Calculated properties

compound  symmetry  method  remark  electron effective mass m* [m0]
orthorhombic ordered Mg0.4Zn0.6O  Imm2, #44  TASK  -  0.34
monoclinic SrN3Cl  P21/m, #11  DFT-r2SCAN  -  1.11
monoclinic Hg3NBr3  Pm, #6  AM05  -  0.14
monoclinic C2HgN2Te2  P21/c, #14  rVV10  -  1.15
monoclinic barium molybdate  P21/m, #11  DFT-r2SCAN  doubtful  3.45
trigonal CsYTe2  P-3m1, #164  WC+SOC  -  0.48
rhombohedral ordered In0.2Al0.8Sb0.6As0.4  R3m, #160  DFT-PBEsol  -  0.09
rhombohedral ordered Sn0.5Ge1.5SiN4  R-3m, #166  GLLB-SC  -  0.35